Simulation summary

clean Co(0001), ordered monolayer of the alcohol C4H10O (R-OH → RO* + ½ H2, R = butyl), coverage 5.44 molecules nm⁻², 2 per surface cell | BEEF-vdW on rev-vdW-DF2 geometries (remark: not checked against measurements) | reaction energy per molecule (from the uncoated surface and the gas, negative if favourable) -0.51 eV | work function of the uncoated surface 5.14 eV
amorphous SiO2 with 4.1 OH per nm², reaction Mo(CO)6 → Mo(CO)5* + CO at a full inhibitor layer of 2,2,6,6-tetramethyl-3,5-heptanedione (enol) (bound by Hthd + OH* → C11H19O2* + H2O; 1.4 per nm²), 1.45 nm² cell, gas at 10 Pa | transition-state theory on HSE06-D3(BJ)//r2SCAN+rVV10 (remark: not checked against measurements; one patch of a glass that a learned potential made; the reference layer relaxed to a lower form; the separated products may be too high; the slab has a lower form; with estimated vibrations) | Arrhenius activation energy of desorption of the gaseous product (250 °C) 0.10 eV | log10 of the rate constant of desorption of the gaseous product in s⁻¹ (250 °C) 12.6
Ru (ruthenium) in P6_3/mmc, step edge parallel to [1-210] (vicinal tilt toward (10-10)) between (10-11) terraces, monolayer-high step on the unreconstructed (30-32) vicinal surface, 13.4 Å wide terraces with closely spaced top two planes, PBEsol minimum-energy edge termination with 8-fold coordinated Ru as its least coordinated atom | r2SCAN+rVV10 on rescaled PBEsol geometries (remark: this method missed its lab check; depends on the convention for the terraces' area, here their perpendicular projection) | step formation energy per period 308 meV | step formation energy per length 114.0 meV/Å
Cu(111) at a terrace loading of 4.6 Cl/nm², etch step *CuCl + *Cl → CuCl2(g) (the Cu is an adatom, and takes Cl from the terrace), 0.88 nm² supercell | RPBE//r2SCAN+rVV10 (remark: not checked against measurements) | activation barrier 0.13 eV | reverse barrier (from the adsorbed products) 0.62 eV